Simulation summary

r²SCAN with hybrid band edges predicts that Be2Ta2O7 deposited on gallium nitride (remark: a learned potential made the glass) has a valence band discontinuity (barrier for holes) of 1.481 eV. r²SCAN+rVV10 gives double-layer VS2Cl2 (remark: this method failed a lab check: work of separation) an interfacial work of separation of 0.224 J m-2.